{"formula": "6-atom Cu nanocluster on β-Si3N4(10-10) whose surface holds 4.5 NH2 and 4.5 NH per nm²", "case": "lowest-energy geometry found, no chemical reaction with the support", "xc": "HSE06+D3(BJ)//r2SCAN+rVV10", "remark": "the same calculation in r2SCAN+rVV10 missed its lab check", "energy released per atom on forming the adsorbed cluster from free gas-phase atoms (positive if exothermic) [eV]": 2.24, "fragmentation energy into adsorbed clusters of 4 and 2 atoms [eV]": 1.11}
{"formula": "Ru_2/Cl:Si(100)-(2×1), each dimer atom singly Cl-capped", "case": "most stable structure found, including reactions with the surface", "xc": "HSE06+D3(BJ)//r2SCAN+rVV10", "remark": "the same calculation in r2SCAN+rVV10 missed its lab check; may include a change of the surface itself; an atom lies within the surface; it reacts with the surface, and a lower structure may well be missing; the program warned about an electronic state", "energy released per atom on forming the adsorbed cluster from free gas-phase atoms (positive if exothermic) [eV]": 4.76}
{"formula": "6-atom Sn cluster on α-cristobalite SiO2(101) at 4.9 F nm⁻²", "case": "lowest-energy geometry found, no chemical reaction with the support", "xc": "rev-vdW-DF2", "remark": "the same calculation in r2SCAN+rVV10 missed its lab check; the program warned about an electronic state", "energy released per atom on forming the adsorbed cluster from free gas-phase atoms (positive if exothermic) [eV]": 2.73}
{"formula": "Pt4 cluster adsorbed on the clean (-111) surface of monoclinic HfO2", "case": "lowest-energy geometry found, no chemical reaction with the support", "xc": "PBEsol", "remark": "the same calculation in r2SCAN+rVV10 missed its lab check; the program warned about an electronic state; a cluster changed between flat and heaped in this method", "energy released per atom on forming the adsorbed cluster from free gas-phase atoms (positive if exothermic) [eV]": 4.71}
{"formula": "Cu_2/H:Ge(100)-(2×1), each dimer atom singly H-capped", "case": "lowest-energy geometry found, no chemical reaction with the support", "xc": "HSE06+D3(BJ)//r2SCAN+rVV10", "remark": "the same calculation in r2SCAN+rVV10 missed its lab check; rests on an intact structure that is metastable against reacting with the surface", "energy released per atom on forming the adsorbed cluster from free gas-phase atoms (positive if exothermic) [eV]": 2.00}
{"formula": "a 2-atom Sb cluster on a free monolayer of MoS2, with one top S in 16 missing", "case": "lowest form found, unreacted with the surface", "xc": "HSE06+D3(BJ)//r2SCAN+rVV10", "remark": "the same calculation in r2SCAN+rVV10 missed its lab check", "energy released per atom on forming the adsorbed cluster from free gas-phase atoms (positive if exothermic) [eV]": 2.92}